## Ga2 Pd1 Ru1 (Fm-3m), Au incorporated on the Ru sublattice, 1/8 substitution
r2SCAN+rVV10 results
substitution energy: 1.09 eV

## CdSn3Te4 (P4/mmm), Cu substituting for Sn (site 1 of 2), 1 in 12
HSE06 results
remark: doubtful: the cells may differ in a second way, such as a distortion that only some of them made, so their differences needn't come from the stated change
substitution energy: 0.35 eV

## Ta7VC8 (P-1), Si substituting for C (site 4 of 4), 1 in 16
PBEsol results
substitution energy: 2.45 eV

## S6 Se2 Ta1 W3 (Pmm2), Br incorporated on the Se sublattice, 1/4 substitution
rev-vdW-DF2 results
substitution energy: -0.32 eV

## KNa2Cu3P2 (R-3m), Ag substituting for Cu, 1 in 12
PBEsol results
substitution energy: 0.14 eV

## Ba2 Ga6 Pd1 Pt1 (R-3m), Al incorporated on the Ga sublattice, 1/18 substitution
PBEsol results
substitution energy: -0.04 eV

## Ag3 P1 Se4 (Pmn2_1), Te incorporated on the Ag sublattice (site 1 of 2), 1/12 substitution
PBEsol results
substitution energy: 0.79 eV

## chalcopyrite CdSiAs2, Sr incorporated on the Cd sublattice, 1/8 substitution
HSE06 results
substitution energy: -0.53 eV

## Cr1 S6 Sb2 (P-1), Se incorporated on the S sublattice (next to 1 Cr and 2 Sb), 1/24 substitution
PET-OMat-S (machine-learned potential) results
remark: doubtful: it includes the strain energy of another functional's geometry
substitution energy: 0.11 eV

## Fe5NiB6 (Amm2), P substituting for B (site 1 of 4), 1 in 18
PBEsol results
substitution energy: 0.61 eV

## S3 Se1 Sn1 Ti1 (Imm2), As incorporated on the Se sublattice, 1/6 substitution
r2SCAN results
substitution energy: 1.36 eV

## Hf3 S8 V1 (P2/m), Nb incorporated on the Hf sublattice (site 1 of 3), 1/6 substitution
PET-OMat-S (machine-learned potential) results
remark: doubtful: it includes the strain energy of another functional's geometry
substitution energy: 1.96 eV

## Zr2Ni2Au (P4/mbm), Ti substituting for Zr, 1 in 12
PBEsol results
substitution energy: 0.39 eV

## fcc Ir, substitutional Cr dopant, 1/27 substitution
MACE-MPA-0 (machine-learned potential) results
substitution energy: -0.80 eV

## A15 Nb3Pt, Y incorporated on the Nb sublattice, 1/24 substitution
PET-MAD-S 1.6 (machine-learned potential) results
substitution energy: 0.71 eV

## TiPd (P4/mmm), In substituting for Pd, 1 in 16
SevenNet-0 (machine-learned potential) results
substitution energy: 0.89 eV

## Ag3 Au2 (I4/mmm), Cd incorporated on the Ag sublattice (next to 8 Ag and 4 Au), 1/15 substitution
r2SCAN+SOC results
remark: doubtful: it includes the strain energy of another functional's geometry
substitution energy: -0.28 eV

## ordered Y4Ge2.5Sn0.5 (I-4), As incorporated on the Ge sublattice (site 1 of 2), 1/10 substitution
r2SCAN results
substitution energy: -1.03 eV

## MgPt7Sb2P2 (C2/m), Bi substituting for Sb, 1 in 8
MS-PBEl results
remark: doubtful: it includes the strain energy of another functional's geometry
substitution energy: 0.40 eV

## EuPt2 (Fd-3m), Fe substituting for Pt, 1 in 16
HSE06 results
substitution energy: 1.26 eV

## TiTa3Nb2C3 (P3m1), W substituting for Ta (site 1 of 3), 1 in 12
PBEsol results
substitution energy: 0.46 eV

## O6 Sb1 Sc1 Sr2 (C2/m), Bi incorporated on the Sb sublattice, 1/4 substitution
PET-OMat-S (machine-learned potential) results
substitution energy: 2.82 eV

## tetragonal SrTiO3, Mg incorporated on the Sr sublattice, 1/8 substitution
r2SCAN+rVV10 results
substitution energy: 3.17 eV

## Ir1 Sn1 (P-3m1), Fe incorporated on the Sn sublattice, 1/18 substitution
MACE-MPA-0 (machine-learned potential) results
substitution energy: 1.94 eV

## wurtzite-stannite Ag2HgSnS4, vanadium incorporated on the Sn sublattice, 1/4 substitution
HSE06 results
remark: doubtful: it includes the strain energy of another functional's geometry
substitution energy: -1.31 eV

## HgCdSTe (R3m), N substituting for S, 1 in 7
PBEsol+D3(BJ) results
remark: doubtful: it includes the strain energy of another functional's geometry
substitution energy: 2.80 eV

## Bi2 Hf3 Pd4 Sb2 (Fmm2), Ta incorporated on the Hf sublattice (site 2 of 2), 1/9 substitution
r2SCAN+D3(BJ)-ATM results
remark: doubtful: it includes the strain energy of another functional's geometry
substitution energy: 2.38 eV

## Al2 Sc9 Zr1 (P4/mmm), Si incorporated on the Al sublattice, 1/4 substitution
HSE06 results
substitution energy: -0.18 eV

## rock-salt InAs, Hf incorporated on the In sublattice, 1/16 substitution
r2SCAN results
remark: doubtful
substitution energy: -1.69 eV

## Cd1 Cu2 Ge1 S1 Se3 (P1), Hg incorporated on the Cd sublattice, 1/5 substitution
optB86b-vdW results
remark: doubtful: it includes the strain energy of another functional's geometry
substitution energy: 0.83 eV

## SnSi4C5 (P3m1), Ga substituting for Si (site 1 of 4), 1 in 16
PBEsol results
substitution energy: 1.91 eV

## B5 H3 O11 Sr2 (C2), F incorporated on the O sublattice (site 6 of 6), 1/22 substitution
r2SCAN+rVV10 results
substitution energy: 3.66 eV